DFT results

## amorphous In-Zn oxide (In:Zn = 1:2), Zn atom (neighbours O at 1.87, 1.91 and 1.93 Å; nearest metal Zn at 2.79 Å; 2.8 Å from the defect) at an O vacancy (charge +2; the missing O was bonded to 4 Zn; nearest metals Zn at 2.0 Å, Zn at 2.4 Å, Zn at 2.8 Å, Zn at 2.8 Å and Zn at 3.1 Å)
r²SCAN results
remark: such values missed their lab check; a learned potential made the glass; includes a lasting rearrangement of the glass
⁶⁷Zn quadrupole coupling C_Q (eQV_zz/h): 53.5 MHz
η (EFG): 0.05

## a-InZnO (In:Zn = 1:5), Zn atom (bonded to 4 O; 3.66 Å from the defect) at an O vacancy (charge +2; the missing O was bonded to 2 In and 2 Zn; nearest metals In at 2.4 Å, In at 2.5 Å, Zn at 2.6 Å, Zn at 2.6 Å and Zn at 3.4 Å)
r²SCAN results
remark: such values missed their lab check; a learned potential made the glass
⁶⁷Zn quadrupole coupling C_Q (eQV_zz/h): 14.4 MHz
η (EFG): 0.19